Calculated properties

transition-state theory on HSE06-D3(BJ)//r²SCAN+rVV10 predicts that the reaction O-H* + ZnEt2 → O-ZnEt* + C2H6 (ZnEt2 = diethylzinc) at a full inhibitor layer of (dimethylamino)trimethylsilane (bound by SiMe3(NMe2) + H* → SiC3H9* + C2H7N; 2.5 per nm²) on amorphous HfO₂ with 6.7 OH/nm² (lateral cell area 1.19 nm², under 10 Pa of gas) (remark: not checked against measurements; one patch of a glass that a learned potential made; with estimated vibrations) has a log10 of the net rate per site in s⁻¹ at 150 °C, for this reaction in the absence of competing ones of -0.4, a log10 of the net rate per site in s⁻¹ at 250 °C, for this reaction in the absence of competing ones of -0.7 and a log10 of the net rate per site in s⁻¹ at 350 °C, for this reaction in the absence of competing ones of -0.9.
transition-state theory on optB88-vdW//r²SCAN+rVV10 gives the reaction Mo(cht)(CO)3 → C10H7MoO3* + H* (by C-H scission, on the surface's metal atoms; Mo(cht)(CO)3 = tricarbonyl(cycloheptatriene)molybdenum) at a full inhibitor layer of aniline (bound by aniline → C6H6N* + ½ H2; 4.5 per nm²) on pristine TiN(100) (lateral cell area 1.78 nm², under 10 Pa of gas) (remark: not checked against measurements; from a constrained structure, not a true saddle; other bonds change too; the final products' energy is unknown; with estimated vibrations) a log10 of the net rate per site in s⁻¹ at 150 °C, for this reaction in the absence of competing ones of -51.3, a log10 of the net rate per site in s⁻¹ at 250 °C, for this reaction in the absence of competing ones of -42.1 and a log10 of the net rate per site in s⁻¹ at 350 °C, for this reaction in the absence of competing ones of -35.8.
transition-state theory on optB88-vdW//r²SCAN+rVV10 predicts that the reaction [C6H6N]H* + Ru(EtCp)2 → [C6H6N]Ru(EtCp)* + EtCpH (Ru(EtCp)2 = bis(ethylcyclopentadienyl)ruthenium) at a full inhibitor layer of aniline (bound by aniline → C6H6N* + ½ H2; 4.0 per nm²), less one molecule per cell, on Ru(0001), with a quarter layer of O in hcp hollows (2×2) (1.76 nm² cell, gas at 10 Pa) (remark: not checked against measurements; with estimated vibrations) has a log10 of the net rate per site in s⁻¹ at 150 °C, for this reaction in the absence of competing ones of -14.0, a log10 of the net rate per site in s⁻¹ at 250 °C, for this reaction in the absence of competing ones of -11.4 and a log10 of the net rate per site in s⁻¹ at 350 °C, for this reaction in the absence of competing ones of -9.6.
transition-state theory on r²SCAN+rVV10 predicts that the reaction MoCl5 → MoCl4* + Cl* (opening one of the surface's Si-O bonds) on alpha-cristobalite SiO₂(101) with a surface Cl concentration of 4.9 atoms nm⁻² (lateral cell area 1.63 nm², under 10 Pa of gas) (remark: this method missed its lab check on sticking probabilities; a lower path may exist; the product can fall back, so it assumes a further step that takes 1 s; with estimated vibrations) has a log10 of the net rate per site in s⁻¹ at 150 °C, for this reaction in the absence of competing ones of -35.8, a log10 of the net rate per site in s⁻¹ at 250 °C, for this reaction in the absence of competing ones of -29.2, a log10 of the net rate per site in s⁻¹ at 350 °C, for this reaction in the absence of competing ones of -25.3 and a log10 of the net rate per site in s⁻¹ at 450 °C, for this reaction in the absence of competing ones of -23.4.
transition-state theory on HSE06-D3(BJ)//r²SCAN+rVV10 gives the reaction O-H* + HfCp(NMe2)3 → O-Hf(C5H5)(NMe2)2* + HNMe2 (HfCp(NMe2)3 = (cyclopentadienyl)tris(dimethylamido)hafnium) on (0001)-oriented hexagonal La₂O₃ with a hydroxyl-terminated surface carrying 10.0 OH sites per nm² (lateral cell area 1.20 nm², under 10 Pa of gas) (remark: r2SCAN+rVV10 missed its lab check on sticking probabilities; includes a rearrangement of the surface; the slab has a lower form; the surface has many forms, and lower ones may exist) a log10 of the net rate per site in s⁻¹ at 150 °C, for this reaction in the absence of competing ones of 4.1, a log10 of the net rate per site in s⁻¹ at 250 °C, for this reaction in the absence of competing ones of 4.1, a log10 of the net rate per site in s⁻¹ at 350 °C, for this reaction in the absence of competing ones of 4.0 and a log10 of the net rate per site in s⁻¹ at 450 °C, for this reaction in the absence of competing ones of 3.4.
transition-state theory on rev-vdW-DF2//r²SCAN+rVV10 gives the reaction MoF6 → MoF4* + F* + F* at a full inhibitor layer of acetylacetone (enol) (bound by Hacac → C5H7O2* + ½ H2; 3.3 per nm²) on clean molybdenum (110) surface (lateral cell area 1.54 nm², under 10 Pa of gas) (remark: not checked against measurements; each molecule is taken to wait as the bound ion; the adsorbed precursor is ionized, so this holds only at about one per cell; the inhibitors move aside, over an unknown barrier; the product can fall back, so it assumes a further step that takes 1 s; with estimated vibrations) a log10 of the net rate per site in s⁻¹ at 250 °C, for this reaction in the absence of competing ones of -7.7, a log10 of the net rate per site in s⁻¹ at 400 °C, for this reaction in the absence of competing ones of -8.0 and a log10 of the net rate per site in s⁻¹ at 550 °C, for this reaction in the absence of competing ones of -8.8.
transition-state theory on ωB97M-V//r²SCAN+rVV10 predicts that the reaction Mo(cht)(CO)2* + H2 → Mo(cht)(CO)(H2)* + CO on β-Si3N4(0001) with 6.0 OH and 6.0 NH per nm², carrying the product of Mo(cht)(CO)3 → Mo(cht)(CO)2* + CO (1.50 nm² cell, gas at 10 Pa) (remark: not checked against measurements; a lower path may exist; the precursor's own reaction is doubtful; the slab has a lower form) has a log10 of the net rate per site in s⁻¹ at 150 °C, for this reaction in the absence of competing ones of -14.1, a log10 of the net rate per site in s⁻¹ at 250 °C, for this reaction in the absence of competing ones of -10.8, a log10 of the net rate per site in s⁻¹ at 350 °C, for this reaction in the absence of competing ones of -8.6 and a log10 of the net rate per site in s⁻¹ at 450 °C, for this reaction in the absence of competing ones of -7.0.
transition-state theory on HSE06-D3(BJ)//r²SCAN+rVV10 gives the reaction Si-H* + Ru(dmbd)(CO)3 → Si-Ru(CO)3(dmbd·H)* (Ru(dmbd)(CO)3 = tricarbonyl(2,3-dimethylbutadiene)ruthenium) on H-terminated Si(110) (one H per top-layer Si atom) (lateral cell area 1.25 nm², under 10 Pa of gas) (remark: r2SCAN+rVV10 missed its lab check on sticking probabilities; the product can fall back, so it assumes a further step that takes 1 s; with estimated vibrations) a log10 of the net rate per site in s⁻¹ at 150 °C, for this reaction in the absence of competing ones of -15.9, a log10 of the net rate per site in s⁻¹ at 250 °C, for this reaction in the absence of competing ones of -15.4, a log10 of the net rate per site in s⁻¹ at 350 °C, for this reaction in the absence of competing ones of -15.1 and a log10 of the net rate per site in s⁻¹ at 450 °C, for this reaction in the absence of competing ones of -14.9.